First-principles data

Tb2BiO2 (I4/mmm), (100) surface, 5.8 Å film; PBEsol; electron work function: 3.06 eV
(010)-oriented Mg2 Pd3 Pt1 surface (Cmmm), 12.1 Å thick film; HSEsol; electron work function: 4.51 eV
ZrAuCu, (100) film, about 8 Å thick; PBEsol; electron work function: 4.06 eV
(11-20)-oriented Cu1 Sn1 Zr1 surface (P-6m2), 6.6 Å thick film; PBEsol; electron work function: 4.28 eV
(100)-oriented Ba1 Co1 Mn1 P2 surface (I-4m2), 7.6 Å thick film; r2SCAN (remark: doubtful); electron work function: 3.43 eV
(311)-oriented A15 W surface, 5.9 Å thick film; PBEsol; electron work function: 4.50 eV [expt.: W (Im-3m): work function 4.53 eV ((311) face, photoelectric)]
Zr4CuAs (P4/mcc), (101) surface, 4.1 Å film; r2SCAN; electron work function: 3.59 eV
Hf1 Pd3, slab cut parallel to the (0001) plane, thickness ~12 Å, Ag replacing the outermost Pd atoms; r2SCAN; electron work function: 4.80 eV
(10-10)-oriented C2 Hf3 N1 surface (P-3m1), 11.2 Å thick film; vdW-DF3-opt2; electron work function: 4.59 eV
Mg3Pt7, (100) film, about 14 Å thick ({110} on the underlying cubic axes); HSE06; electron work function: 4.14 eV
(100)-oriented Co1 Si1 Sr1 surface (P4/nmm), 5.8 Å thick film; LDA; electron work function: 2.91 eV
(110)-oriented Ag1 Co1 Zr4 surface (P4/mmm), 4.5 Å thick film; HSE12s (remark: doubtful); electron work function: 3.75 eV